First-principles data

Task: estimate the DFT-PBEsol result for a (100) superlattice of rutile TiO2 and SnO2 (7 and 1 cation planes in turn, stress-free, space group P2, the ideal rutile cell's axes, single domain at 0 K and fixed strain) (remark: the same calculation in r2SCAN+rVV10 missed its lab check; the rutile cell can't hold a distortion that may lower it; functionals disagree on whether it's polar; the cell is polar, so this may be a frozen ferroelectric's response; undoped rutile TiO2 comes out much too soft).
Answer: mean out-of-plane relative permittivity over a field sweep of ±1 MV cm⁻¹ 74.4, ΔP<sub>⊥</sub> at an out-of-plane field of 1 MV/cm 6.50 μC/cm² and energy-storage density W at E = 1 MV/cm (E ⊥ layers) 3.24 J/cm³

Q: What does DFT-PBEsol give for anatase TiO<sub>2</sub> co-doped with 1 W on Ti and 2 N on O sites per 16 formula units (lowest-energy configuration found, zero stress, SG Pm, ideal anatase axes a ≤ b, single-domain, 0 K, strain held fixed) (remark: the same calculation in r2SCAN+rVV10 missed its lab check)?
A: The ε<sub>r</sub> along b between E = −1 and +1 MV/cm is 67.8, the electric-field-induced polarisation at 1 MV/cm along the stiffer of +b and −b is 5.86 μC/cm², the W<sub>st</sub> (1 MV/cm, E ∥ b, stiffer sense) is 2.90 J/cm³, the P(1 MV/cm) − P(0) along the softer sense of b is 5.96 μC/cm² and the stored energy density ∫E dP from 0 to 1 MV/cm along b, on the softer side of the P–E curve is 2.96 J/cm³.

Task: estimate the r2SCAN+rVV10 with PBEsol's Born charges and ε∞ result for perovskite CaTiO3 with 1 C for Ti in 8 formula units (stress-free, space group P1, pseudocubic axes a ≤ b ≤ c, single domain at 0 K and fixed strain) (remark: this method missed its lab check; seems to include a switch that may be irreversible; the cell is polar, so this may be a frozen ferroelectric's response; r2SCAN+rVV10 overestimates undoped CaTiO3's permittivity).
Answer: ε<sub>r</sub> along c between E = −1 and +1 MV/cm 100, induced dipole moment per unit volume at 1 MV/cm along +c or −c, whichever is dielectrically stiffer 6.07 μC/cm², energy storage density at 1 MV/cm in the stiffer direction along the c axis 2.80 J/cm³, field-induced polarization at 1 MV/cm along c (softer field polarity) 11.53 μC/cm² and ESD at 1 MV/cm (along c, softer polarity) 5.21 J/cm³

Q: What does r2SCAN+rVV10 with PBEsol's Born charges and ε∞ give for a (110) superlattice of perovskite BaTiO3 and CaTiO3 (1 and 1 cation planes in turn, stress-free, space group Amm2, pseudocubic axes a ≤ b, single domain at 0 K and fixed strain) (remark: this method missed its lab check; functionals give different forms of the perovskite cell; the cell is polar, so this may be a frozen ferroelectric's response)?
A: The mean out-of-plane relative permittivity over a field sweep of ±1 MV cm⁻¹ is 32.8, the ΔP(1 MV/cm) normal to the layers, stiffer sense is 2.77 μC/cm², the dielectric energy density at 1 MV/cm normal to the layers, stiffer field direction is 1.37 J/cm³, the induced polarization at 1 MV/cm perpendicular to the layers, softer sense is 2.86 μC/cm² and the electrostatic energy density at a field of 1 MV/cm normal to the layers (softer sense) is 1.43 J/cm³.

Task: estimate the DFT-PBEsol result for perovskite CaTiO<sub>3</sub>:Sr,Hf (1 Sr_Ca + 1 Hf_Ti per 8 f.u.) (single stress-free SQS, space group P1, pseudocubic axes a ≤ b ≤ c, single-domain response at 0 K and constant strain) (remark: the same calculation in r2SCAN+rVV10 missed its lab check; the perovskite cell's tilts and polarity may come from its cation order; the cell is polar, so this may be a frozen ferroelectric's response; r2SCAN+rVV10 overestimates undoped CaTiO3's permittivity).
Answer: a-axis large-signal dielectric constant κ for a ±1 MV/cm field swing 173, ΔP<sub>a</sub> at E = 1 MV/cm (stiffer polarity) 14.48 μC/cm², volumetric energy density on charging to 1 MV cm⁻¹ in the dielectrically stiffer sense along a 5.19 J/cm³, P<sub>ind</sub> at 1 MV/cm along the more polarizable of +a and −a 16.06 μC/cm² and W<sub>st</sub> (1 MV/cm, E ∥ a, softer sense) 4.68 J/cm³

Q: What does DFT (LDA) give for perovskite BaTiO<sub>3</sub>:Ca,Hf (2 Ca_Ba + 2 Hf_Ti per 8 f.u.) (one quasi-random cell, stress-free, space group Cm, pseudocubic axes a ≤ b ≤ c, single domain at 0 K and fixed strain) (remark: the same calculation in r2SCAN+rVV10 missed its lab check; seems to include a switch that may be irreversible; the cell is polar, so this may be a frozen ferroelectric's response)?
A: The ε<sub>r</sub> along b between E = −1 and +1 MV/cm is 134, the electric-field-induced polarisation at 1 MV/cm along the stiffer of +b and −b is 7.10 μC/cm², the W<sub>st</sub> (1 MV/cm, E ∥ b, stiffer sense) is 3.13 J/cm³, the P(1 MV/cm) − P(0) along the softer sense of b is 16.41 μC/cm² and the stored energy density ∫E dP from 0 to 1 MV/cm along b, on the softer side of the P–E curve is 5.21 J/cm³.

Task: estimate the r2SCAN+rVV10 with PBEsol's Born charges and ε∞ result for anatase TiO<sub>2</sub> with 1 Ti replaced by Zn plus 1 Zn interstitial per 16 f.u. (best (lowest-energy) configuration found, stress-free, Pmm2, ideal anatase a- and b-axes with a ≤ b, single domain at 0 K, constant-strain (clamped)) (remark: this method missed its lab check; functionals give different space groups; the cell is polar, so this may be a frozen ferroelectric's response).
Answer: a-axis large-signal dielectric constant κ for a ±1 MV/cm field swing 80.2, dielectric polarisation induced along a by a 1 MV cm⁻¹ field 7.01 μC/cm² and energy storage density at 1 MV/cm along the a axis 2.99 J/cm³

Q: What does DFT-PBEsol give for rock-salt MgO with 1 Al for Mg and 1 Li for Mg in 16 formula units (lowest arrangement found, stress-free, space group I4/mmm, pseudocubic axes a ≤ b ≤ c, single domain at 0 K and fixed strain) (remark: not checked against measurements; r2SCAN+rVV10 misses the rise in permittivity seen in real (Be,Mg)O films)?
A: The ε<sub>r</sub> along b between E = −1 and +1 MV/cm is 10.9, the change in polarization along b on applying 1 MV/cm is 0.88 μC/cm² and the volumetric capacitive energy density at 1 MV cm⁻¹ along b is 0.44 J/cm³.

Task: estimate the DFT (LDA) result for perovskite SrTiO<sub>3</sub>:Ca,Hf (4 Ca_Sr + 4 Hf_Ti per 8 f.u.) (single stress-free SQS, space group P1, pseudocubic axes a ≤ b ≤ c, single-domain response at 0 K and constant strain) (remark: the same calculation in r2SCAN+rVV10 missed its lab check; the perovskite cell's tilts and polarity may come from its cation order; the cell is polar, so this may be a frozen ferroelectric's response; omits the quantum motion that keeps real SrTiO3 non-polar).
Answer: a-axis large-signal dielectric constant κ for a ±1 MV/cm field swing 82.6, ΔP<sub>a</sub> at E = 1 MV/cm (stiffer polarity) 5.55 μC/cm², volumetric energy density on charging to 1 MV cm⁻¹ in the dielectrically stiffer sense along a 2.55 J/cm³, P<sub>ind</sub> at 1 MV/cm along the more polarizable of +a and −a 8.89 μC/cm² and W<sub>st</sub> (1 MV/cm, E ∥ a, softer sense) 3.96 J/cm³

Task: estimate the r2SCAN+rVV10 with PBEsol's Born charges and ε∞ result for a (111)-oriented SrTiO<sub>3</sub>/BaZrO<sub>3</sub> perovskite superlattice (single I-4 domain at 0 K, 1 then 1 cation planes repeated, cell clamped at its stress-free dimensions, pseudocubic axes c ≥ b ≥ a) (remark: this method missed its lab check; its symmetry isn't settled; omits the quantum motion that keeps real SrTiO3 non-polar).
Answer: mean out-of-plane relative permittivity over a field sweep of ±1 MV cm⁻¹ 95.0, ΔP(1 MV/cm) normal to the layers, stiffer sense 8.28 μC/cm², dielectric energy density at 1 MV/cm normal to the layers, stiffer field direction 3.95 J/cm³, induced polarization at 1 MV/cm perpendicular to the layers, softer sense 8.36 μC/cm² and electrostatic energy density at a field of 1 MV/cm normal to the layers (softer sense) 4.03 J/cm³

Task: estimate the r2SCAN+rVV10 with PBEsol's Born charges and ε∞ result for perovskite BaTiO3 with 1 Y for Ba and 1 Al for Ti in 8 formula units (one quasi-random cell, stress-free, space group Cm, pseudocubic axes a ≤ b ≤ c, single domain at 0 K and fixed strain) (remark: this method missed its lab check; seems to include a switch that may be irreversible; the cell is polar, so this may be a frozen ferroelectric's response).
Answer: ε<sub>r</sub> along b between E = −1 and +1 MV/cm 177, electric-field-induced polarisation at 1 MV/cm along the stiffer of +b and −b 7.93 μC/cm², W<sub>st</sub> (1 MV/cm, E ∥ b, stiffer sense) 3.53 J/cm³, P(1 MV/cm) − P(0) along the softer sense of b 23.16 μC/cm² and stored energy density ∫E dP from 0 to 1 MV/cm along b, on the softer side of the P–E curve 7.23 J/cm³

Task: estimate the DFT (LDA) result for PbTiO<sub>3</sub> perovskite (single-domain (110) thin film, 0% in-plane biaxial strain, P1 structure, pseudocubic notation with a ≤ b, 0 K, strain held fixed) (remark: the same calculation in r2SCAN+rVV10 missed its lab check; the cell is polar, so this may be a frozen ferroelectric's response).
Answer: out-of-plane dielectric constant between fields of ±1 MV/cm 142, out-of-plane induced polarization at 1 MV/cm (stiffer sense) 9.79 μC/cm² and stored energy density U (E = 1 MV/cm, out of plane, stiffer polarity) 4.59 J/cm³

Task: estimate the r2SCAN+rVV10 with PBEsol's Born charges and ε∞ result for perovskite BaTiO<sub>3</sub>:Na,Nb (1 Na_Ba + 1 Nb_Ti per 8 f.u.) (one special quasirandom structure, stress-free geometry, space group R3m, pseudocubic a ≤ b ≤ c, mechanically clamped single domain at 0 K) (remark: this method missed its lab check; the cell is polar, so this may be a frozen ferroelectric's response).
Answer: ε<sub>r</sub> along c between E = −1 and +1 MV/cm 71.5, induced dipole moment per unit volume at 1 MV/cm along +c or −c, whichever is dielectrically stiffer 5.12 μC/cm², energy storage density at 1 MV/cm in the stiffer direction along the c axis 2.26 J/cm³, field-induced polarization at 1 MV/cm along c (softer field polarity) 7.36 μC/cm² and ESD at 1 MV/cm (along c, softer polarity) 3.90 J/cm³

Task: estimate the r2SCAN+rVV10 with PBEsol's Born charges and ε∞ result for perovskite BaTiO<sub>3</sub>:Nd,Al (1 Nd_Ba + 1 Al_Ti per 8 f.u.) (one special quasirandom structure, stress-free geometry, space group R3m, pseudocubic a ≤ b ≤ c, mechanically clamped single domain at 0 K) (remark: this method missed its lab check; seems to include a switch that may be irreversible; the cell is polar, so this may be a frozen ferroelectric's response).
Answer: ε<sub>r</sub> along c between E = −1 and +1 MV/cm 221, induced dipole moment per unit volume at 1 MV/cm along +c or −c, whichever is dielectrically stiffer 6.02 μC/cm², energy storage density at 1 MV/cm in the stiffer direction along the c axis 2.85 J/cm³, field-induced polarization at 1 MV/cm along c (softer field polarity) 32.88 μC/cm² and ESD at 1 MV/cm (along c, softer polarity) 8.46 J/cm³

Task: estimate the r2SCAN+rVV10 with PBEsol's Born charges and ε∞ result for TiO<sub>2</sub> in the rutile structure with Pb on 1 of the Ti sites and F on 2 of the O sites in 16 formula units (most stable of the configurations considered, sp. gr. C2, a ≤ b (ideal rutile axes), single domain at 0 K, cell fixed at its stress-free shape and volume) (remark: this method missed its lab check; the rutile cell can't hold a distortion that may lower it; the cell is polar, so this may be a frozen ferroelectric's response; undoped rutile TiO2 comes out much too soft).
Answer: ε<sub>r</sub> along c between E = −1 and +1 MV/cm 186, change in c-axis polarization from 0 to 1 MV/cm 16.37 μC/cm² and stored energy density ∫E dP from 0 to 1 MV/cm along c 7.25 J/cm³